Simulation summary

Pt in an interstitial position (Pt_i) in tantalum nitride Ta4N3 [I4/mmm, no. 139] (defect rock salt, vacancies ordered) was studied in RPBE on r2SCAN geometries (remark: not checked against measurements), where its solution energy (against bulk Pt) equals 4.40 eV.

Within LDA, the 8-formula-unit perovskite BaTiO3 cell containing 1 La and 1 Na in place of Ba atoms (lowest-energy configuration found, zero stress, space group Cm, pseudocubic axes with a ≤ b ≤ c) (remark: the same calculation in PBEsol on the r2SCAN+rVV10 structure missed its lab check) is found to have an optical permittivity along a of 6.41, an optical permittivity along b of 6.31 and an optical permittivity along c of 6.31.

Ge on Si's site next to interstitial Li in α-quartz SiO2 [P3221] (in its lowest form at each charge) was studied in HSE06 (remark: not checked against measurements), where its relaxation volume (charge +1, Fermi level at the valence band top) equals 5.5 Å³, its relaxation volume (charge +1, Fermi level at the conduction band bottom) equals 22.3 Å³, its slope of the formation energy with tensile biaxial strain in the (001) plane (charge +1, Fermi level at the valence band top) equals -28 meV/%, its slope of the formation energy with tensile strain under uniaxial stress along [100] (charge +1, Fermi level at the valence band top, minimum over orientations) equals -22 meV/% and its slope of the formation energy with tensile strain under uniaxial stress along [100] (charge +1, Fermi level at the valence band top, maximum over orientations) equals -2 meV/%.

the reaction Ni(PF3)4* → Ni(PF3)3* + PF3* on Ni-terminated δ-Ni2Si(100) (axes b < a < c) was studied in harmonic transition-state theory on rev-vdW-DF2 (remark: this method missed its lab check on barriers; the barrier may be too low, as DFT didn't follow the whole path; no saddle, as the path falls straight to the products; a reactant or product has no intact minimum), where its log10 of the reaction probability per collision from the gas (300 °C) equals -1.1.

Within PBEsol on HSE06 geometries, F on N's site next to Zn on Ga's site in wurtzite GaN [P63mc] (charge 0, spin 1/2, about C1 symmetry, nucleus: F with 2 Ga at 1.98 to 1.99 Å and 1 Zn at 2.20 Å, part of the defect, 2.64 Å from the atom with the most spin) (remark: this charge is never the stable one; in a test radical the isotropic part was over 25% off the all-electron value) is found to have an isotropic ¹⁹F hyperfine coupling a of 1237 MHz and an axial ¹⁹F hyperfine coupling b (A∥ = a + 2b) of 79.0 MHz.

Within r2SCAN+rVV10, a C atom (bonded to 2 H, N and C; C-N 1.49 Å, C-C 1.52 Å; one of 2 alike) of intact adsorbed Zr(NEtMe)4 on bare Si(100), with buckled dimers (p(2×2)) (coverage 0.42 per nm²) (remark: partly dissociated, with a bond stretched by over 18%) is found to have a shortest bond length C-H of 1.09 Å, a longest bond length C-H of 1.10 Å and a height above the adsorbate-free surface's top heavy atom of 1.4 Å.

Within PW6B95-D3(BJ)//ωB97X-D3(BJ), the exchange reaction MoH(O)2Cl(g) + AlH3(g) → MoH2(O)2(g) + AlH2Cl(g) (remark: not checked against measurements; one step's saddle wasn't found in DFT) is found to have a transition-state enthalpy at 298 K (relative to the separated reactants, singlet path, step 1 of 2) of -94.1 kJ/mol.

A C atom (in C5HF6O2; bonded to O and 2 C, and to O of the surface) of reacted hexafluoroacetylacetone (enol) (split into C5HF6O2 (on Hf and O) and H (on O)) on pristine monoclinic HfO2(001) (coverage 0.95 × 10¹⁴ cm⁻²) was studied in HSE06 ΔSCF on r2SCAN+rVV10 geometries (remark: not checked against measurements; the surface is metastable, as it has a lower form; other products may be lower), where its core-level C 1s binding-energy shift (relative to C bonded to O and 2 C in gaseous Hhfac, 1.23, 1.43 and 1.54 Å from its heavy neighbours) equals -0.66 eV.

Within rev-vdW-DF2//r2SCAN+rVV10, the removal of one surface atom as CO2(g) on diamond(100)-(2×1), with one H on each dimer atom, after adsorbing 7.9 O per nm² (in-plane supercell area: 1.01 nm2) (remark: not checked against measurements; an upper bound) is found to have a removal energy (at the easiest site found, with any ligands taken from the surface) of 2.33 eV.

Within harmonic transition-state theory on r2SCAN+rVV10//rev-vdW-DF2, dissociation of adsorbed CH3C(CH2)NC(CH3)NCH(CH2)CH2 into CH2CH(CH2)NC(CH3)NC(CH2)CH2* and H* on Al-terminated NiAl(100) (remark: the same calculation in rev-vdW-DF2 missed its lab check on barriers) is found to have a log10 of the forward rate constant in s⁻¹ (200 °C) of 6.6, a log10 of the forward rate constant in s⁻¹ (300 °C) of 7.8, a log10 of the forward rate constant in s⁻¹ (400 °C) of 8.6 and a log10 of the backward rate constant in s⁻¹ (300 °C, per site at unit coverages) of 1.7.

Ge at the Ir(111)/TiN(111) coincidence interface with Ti-terminated TiN (1 solute per 1.02 nm², 16:13 surface unit cell match, twist angle 13.9°, TiN strain 0.8% and 0.8%) was studied in r2SCAN (remark: this method missed its lab check; an idealized interface, with no sites tried inside the TiN; the conductor would break within itself first), where its Rice-Wang change in the work of separation per solute atom (negative if embrittling) (solute on the TiN fracture surface) equals -1.03 eV and its change in the work of separation per area (solute on the TiN fracture surface) equals -0.16 J/m².

Within optB86b-vdW on r2SCAN geometries, Bi diffusion via vacancies in zirconium(IV) carbide (ZrC) [Fm-3m, no. 225] (on the Zr sublattice, in a pair with one Zr vacancy) (remark: not checked against measurements; an upper bound; a lower path may be missing; activation energies built on it missed their lab check) is found to have a migration barrier (in all three dimensions) of 6.08 eV and a top of the highest hop in which the guest moves (above the lowest guest-vacancy pair) of 4.34 eV.

Within r2SCAN+rVV10, the band of the antisymmetric Mo-Cl stretch of Cl bonded to Mo (one mode per cell) at the reacting site after the step N-MoCl4* + NH3 → N-MoCl3(NH2)* + HCl (earlier: MoCl5 binds at N-H and loses Cl as HCl; one surface proton had also moved) on β-Si3N4(0001) with 6.0 NH2 and 6.0 NH per nm² (1.5 nm² cell) (remark: not checked against measurements; the product may have lower forms; less sure, as it couples to atoms that were held) is found to have an infrared intensity (per cell, field normal to the surface) of 0.3 km/mol.

The Cu-Cu pair (Cu on Ru's site) in Ru [P63/mmc] (96-site supercell, 3.78 Å apart, on lattice sites 3.79 Å apart, sharing 4 host neighbours) was studied in PBEsol on rescaled r2SCAN geometries (remark: the same calculation in r2SCAN missed its lab check on indium's pairs in Cu and Ag), where its binding energy (positive if they attract) equals 0.014 eV.

BH3 adsorbed on a (211) rhodium surface already carrying 1.7 acetylacetonate groups per square nanometer (1.78 nm² cell, acac: acetylacetonate) was studied in rev-vdW-DF2 (remark: this method missed its lab check on clean surfaces), where its adsorption energy (negative if bound) equals -2.71 eV.

Within r2SCAN+rVV10, 1L-PtSe2 on polar 1L-CuBiP2Se6 (√3×√3 on 1×1, 30° twist, polar layer lattice-matched by strain, its polarization P directed away from PtSe2, contact at its Cu-free surface) (remark: not checked against measurements) is found to have a calculated band gap of 1.45 eV.

Within r2SCAN+rVV10//rev-vdW-DF2, *IrCl(CO)3 → *Ir(CO)3 + *Cl on NH*-precovered Ir(111), 5.8 NH* nm⁻² (periodic surface cell of 1.03 square nanometres) (remark: the same calculation in rev-vdW-DF2 missed its lab check on clean surfaces' barriers; the saddle has no imaginary mode on a rigid slab) is found to have an energy of the transition state relative to the gas-phase reactant of -3.00 eV and an energy of the transition state less that on the clean surface, both relative to the gas of 0.76 eV.

an O vacancy near the interface of amorphous SiO2 on β-Ga2O3(010) (5.3 Å into the β-Ga2O3 from interface 1, at a site bonded to 3 Ga, Fermi level at the VBM of β-Ga2O3, against O2 molecules) was studied in r2SCAN (remark: one site in one model; not checked against measurements), where its formation energy (charge +2) equals 0.83 eV, its formation energy (charge +1) equals 3.08 eV and its formation energy (charge 0) equals 4.79 eV.

Within LAK on r2SCAN geometries, an In atom (bonded to 6 O; 3.60 Å from the defect) at an O vacancy (charge +2; the missing O was bonded to 2 In and 1 Ga; nearest metals In at 2.3 Å, In at 2.4 Å, Ga at 3.3 Å, In at 3.4 Å and In at 3.6 Å) in amorphous In-Ga oxide (In:Ga = 1:1) (remark: such values missed their lab check, which had only other elements; a learned potential made the glass) is found to have a quadrupole coupling C_Q of ¹¹⁵In of 175 MHz.

Within PBE0-D3(BJ) on r2SCAN+rVV10 geometries, the reaction Si-N + HCl → Si-Cl + H-N of one molecule with one Si-N bond in amorphous phase of Si4O5N2 (at one Si–N bond (1.75 Å) chosen for its low-lying transition state, where the attacked Si has 2 O and 2 N neighbors and the leaving N has 3 Si, at 115° and 129° to the bond) (remark: not checked against measurements; a learned potential made the glass) is found to have an energy of the molecule beside the bond before it reacts (relative to the free gas and the empty glass) of -0.46 eV.

Within HSE06, interstitial Si near the interface of SiO2 on Si(001) (model 3) (within the a-SiO2 film, 0.2 Å away from interface no. 1, (2 O, 2 Si)-coordinated at net charge +2, (1 O, 2 Si)-coordinated at net charge 0) (remark: one site in one model; the defect moves or rebonds away from this site; its depth differs with its charge; this method missed its lab check; includes rebonding) is found to have a vertical level above valence band of Si (charge +1 to 0) of 0.74 eV, a relaxation energy after the vertical transition (charge +1 to 0) of 0.61 eV, a vertical level above valence band of Si (charge 0 to +1) of -0.14 eV, a relaxation energy after the vertical transition (charge 0 to +1) of 0.27 eV and a mass-weighted displacement ΔQ between the charge states (+1/0) of 5.5 amu^½ Å.

Within r2SCAN+rVV10 with HSE06 band edges, Pd substituting for Sb (Pd_Sb) in Bi1 Sb1 Te3 [P2/m, no. 10] (atomically ordered alloy) (remark: this method missed its lab check) is found to have a highest stable charge of 0.00 e.

Within r2SCAN, an In atom (neighbours O at 2.07, 2.09, 2.27 and 2.31 Å; H at 1.80 Å; nearest metal In at 3.09 Å; 1.8 Å from the defect) at interstitial H (charge -1; as H on metal; nearest metals In at 1.8 Å, In at 2.0 Å, Ga at 2.9 Å, In at 3.1 Å and In at 3.3 Å) in amorphous indium gallium oxide with an atomic In:Ga ratio of 3:1 (remark: not checked against measurements; a learned potential made the glass; usually not the lowest form at this charge; without the cell's charged background, about 0.2 eV higher per unit of positive charge; with the core hole its sign may differ) is found to have an initial-state In 1s binding-energy shift (relative to its element's mean in the defect-free film) of 0.39 eV and an initial-state In 1s binding-energy shift (relative to the same atom without the defect) of 0.14 eV.

HCOOH(ads) → HCOO(ads) + H(ads) on Mo(321) at an I precoverage of 5.4 nm⁻² (periodic surface cell of 1.11 square nanometres) was studied in rev-vdW-DF2 (remark: this method missed its lab check on clean surfaces' barriers; any barrier to entering the layer is left out), where its energy of the transition state relative to the gas-phase reactant equals -0.21 eV.